{"compound": "sodium protactinium neptunium nitride Na₄Pa₃NpN₈", "space_group": "R-3m", "method": "r2SCAN shifted to the HSE06 gap", "n(0)": 2.43, "ε_inf": 5.92, "n(589 nm)": 2.58, "double refraction at long wavelengths": 0.467, "birefringence (λ = 589 nm)": 0.533, "direct absorption edge (α = 1 μm⁻¹) [eV]": 2.39}
{"compound": "Ag(AsF₆)F", "space_group": "Pnma", "method": "r²SCAN", "net spin moment [Bohr magnetons per atom]": 0.00}
{"compound": "cesium thallium uranium selenide Cs₃TlU₂Se₆", "space_group": "C2/m", "method": "r2SCAN+rVV10", "net spin moment [Bohr magnetons per atom]": 0.00}
{"compound": "beta-AuSe", "space_group": "C2/m", "method": "HSE06", "calculated E_gap [eV]": 0.00, "experiment": "band gap = 0.7 eV (β, bulk)"}
{"compound": "lanthanum zirconium antimonide La₃ZrSb₅", "space_group": "P6₃/mcm", "method": "r2SCAN+rVV10", "Vzz(La) [×10²¹ V/m²]": 2.55, "asymmetry parameter η of the La EFG tensor": 0.09, "absolute value of eQV_zz/h at the lanthanum nucleus [MHz]": 12.7, "highest-frequency La NQR line [MHz]": 2.72, "Vzz(Zr) [×10²¹ V/m²]": -6.61, "asymmetry parameter η of the Zr EFG tensor": 0.00}
{"compound": "CuPO₃F", "space_group": "P-1", "method": "r²SCAN", "average partial charge on copper by Bader partitioning [e]": 1.33, "average partial charge on phosphorus by Bader partitioning [e]": 3.90, "average partial charge on oxygen by Bader partitioning [e]": -1.47, "average partial charge on fluorine by Bader partitioning [e]": -0.83}
{"compound": "niobium molybdenum antimonide Nb₅MoSb₂", "space_group": "P-4m2", "method": "r²SCAN", "mean atomic volume [Å³/atom]": 18.0}
{"compound": "Ta-Nb-Mo compound Ta₄Nb₅Mo", "space_group": "P4/mmm", "method": "r²SCAN", "real part of the dielectric function at 633 nm": -1.3, "ε″(633 nm)": 17}
{"compound": "La2Rh4ZnAs3", "space_group": "P-4m2", "method": "r²SCAN", "average partial charge on lanthanum by Bader partitioning [e]": 1.59, "average partial charge on rhodium by Bader partitioning [e]": -0.58, "average partial charge on zinc by Bader partitioning [e]": 0.28, "average partial charge on arsenic by Bader partitioning [e]": -0.38}
{"compound": "BaTeO₄", "space_group": "I4₁/a", "method": "r²SCAN", "∂Eg/∂p [meV/GPa]": 23.8, "calculated dE_g/d ln V [eV]": -1.47, "calculated derivative of the smallest direct gap with respect to ln V [eV]": -1.47, "bulk modulus (K) [GPa]": 61.8}
{"compound": "C₁₆H₁₄CdN₂O₆", "space_group": "C2/c", "method": "r2SCAN+rVV10", "incompressibility [GPa]": 21}
{"compound": "Ca-Ni-Cu-Ga compound CaNiCuGa", "space_group": "R3m", "method": "r²SCAN", "L*": 77, "colour parameter a*": 2, "color parameter b*": 4, "chroma C*": 5}